SnZnSbAs (space group R3m, no. 160) was studied in r²SCAN+rVV10, where its magnetic moment per atom equals 0.00 μB per atom.
Within r²SCAN, GaCl3 (space group R-3c, no. 167) is found to have a magnetic moment per atom of 0.00 μB per atom.